Calculations on P2/c ScNbO<sub>4</sub>(110) on a Fm-3m HfO<sub>2</sub>(110) substrate with r²SCAN+rVV10 with HSE06 band edges yield a VBO (ScNbO<sub>4</sub> relative to HfO<sub>2</sub>) of -0.651 eV and a CBO (ScNbO<sub>4</sub> relative to HfO<sub>2</sub>) of -0.946 eV.
Calculations on R-3c AlF<sub>3</sub>(01-12) on a Fd-3m Ge(111) substrate, coincidence cell 3 with r²SCAN+rVV10 with HSE06 band edges yield a VBO (AlF<sub>3</sub> relative to Ge) of -7.41 eV and a CBO (AlF<sub>3</sub> relative to Ge) of 2.66 eV.
Calculations on P-4m2 AlInP2(100) [zincblende (110)] on C2/m Gd3BiO3(100) with r²SCAN+rVV10 with HSE06 band edges (remark: 4f levels left out) yield a VBO (AlInP<sub>2</sub> relative to Gd<sub>3</sub>BiO<sub>3</sub>) of -1.77 eV and a CBO (AlInP<sub>2</sub> relative to Gd<sub>3</sub>BiO<sub>3</sub>) of -0.202 eV.
With r²SCAN+rVV10 with HSE06 band edges, we obtain for Pnma Ca<sub>2</sub>Si(001) on a Pnma Ca<sub>2</sub>Ge(001) substrate a VBO (Ca<sub>2</sub>Si relative to Ca<sub>2</sub>Ge) of -0.110 eV and a CBO (Ca<sub>2</sub>Si relative to Ca<sub>2</sub>Ge) of -0.128 eV.
Calculations on Pm-3m Mg<sub>3</sub>NF<sub>3</sub>(100) on an I-42d AgGaS<sub>2</sub>(101) substrate with r²SCAN+rVV10 with HSE06 band edges yield a VBO (Mg<sub>3</sub>NF<sub>3</sub> relative to AgGaS<sub>2</sub>) of -0.770 eV and a CBO (Mg<sub>3</sub>NF<sub>3</sub> relative to AgGaS<sub>2</sub>) of 2.44 eV.
Calculations on P4<sub>2</sub>/nmc HfO<sub>2</sub>(001) on a F-43m GaP(100) substrate with r²SCAN+rVV10 with HSE06 band edges yield a VBO (HfO<sub>2</sub> relative to GaP) of -3.58 eV and a CBO (HfO<sub>2</sub> relative to GaP) of 0.511 eV.
Calculations on Cmc21 ZrGeTe4(010) on F-43m GaAs(110) with r²SCAN+rVV10 with HSE06 band edges yield a VBO (ZrGeTe<sub>4</sub> relative to GaAs) of -0.0660 eV and a CBO (ZrGeTe<sub>4</sub> relative to GaAs) of -0.734 eV.
Calculations on orthorhombic Al4CO4(010) on top of orthorhombic LaCrO3(110) with r²SCAN+rVV10 with HSE06 band edges yield a VBO (Al<sub>4</sub>CO<sub>4</sub> relative to LaCrO<sub>3</sub>) of -0.824 eV and a CBO (Al<sub>4</sub>CO<sub>4</sub> relative to LaCrO<sub>3</sub>) of -0.0222 eV.
Calculations on P31c Ge<sub>3</sub>N<sub>4</sub>(10-10) on a Pn-3m Cu<sub>2</sub>O(110) substrate with r²SCAN+rVV10 with HSE06 band edges yield a VBO (Ge<sub>3</sub>N<sub>4</sub> relative to Cu<sub>2</sub>O) of -0.693 eV and a CBO (Ge<sub>3</sub>N<sub>4</sub> relative to Cu<sub>2</sub>O) of 1.18 eV.
Calculations on Fm-3m Na<sub>2</sub>O(111) on a P4<sub>2</sub>/mnm TiO<sub>2</sub>(110) substrate with r²SCAN+rVV10 with HSE06 band edges yield a VBO (Na<sub>2</sub>O relative to TiO<sub>2</sub>) of 2.11 eV and a CBO (Na<sub>2</sub>O relative to TiO<sub>2</sub>) of 2.32 eV.
Calculations on Cmc2<sub>1</sub> BaMgF<sub>4</sub>(010) on a P6<sub>3</sub>/mmc WS<sub>2</sub>(0001) substrate with r²SCAN+rVV10 with HSE06 band edges yield a VBO (BaMgF<sub>4</sub> relative to WS<sub>2</sub>) of -4.78 eV and a CBO (BaMgF<sub>4</sub> relative to WS<sub>2</sub>) of 3.18 eV.
With r²SCAN+rVV10 with HSE06 band edges, we obtain for Cmcm SnSe(010) on a F-43m ZnTe(110) substrate, coincidence cell 2 a VBO (SnSe relative to ZnTe) of 0.727 eV and a CBO (SnSe relative to ZnTe) of -0.818 eV.